First-principles data

| formula | symmetry | system | theory | volume [Å³/atom] |
|---|---|---|---|---|
| Cd4 Ge1 O8 Sn1 | C2/m, monoclinic | +1% equibiaxial strain in (010) | HSE | 13.4 |
| vanadium niobium phosphide (VNbP2) | P-3m1, trigonal | - | HSEsol | 14.0 |